crystal & system & theory & remark & ETS relative to the separated reactants [eV] & activation energy from the adsorbed state [eV] \\
\hline
amorphous SiO2 with 4.1 OH per nm² & reaction O-[C5H13O2Si]* + Ru(EtCp)2 → O-Ru(EtCp)* + [C5H13O2Si]EtCp (Ru(EtCp)2 = bis(ethylcyclopentadienyl)ruthenium) at a full inhibitor layer of trimethoxy(propyl)silane (bound by Si(nPr)(OMe)3 + H* → SiC5H13O2* + CH4O; 2.8 per nm²), 1.45 nm² cell & optB88-vdW//r²SCAN+rVV10 & not checked against measurements; from a constrained structure, not a true saddle; one patch of a glass that a learned potential made; the slab has a lower form & 4.67 & 5.53 \\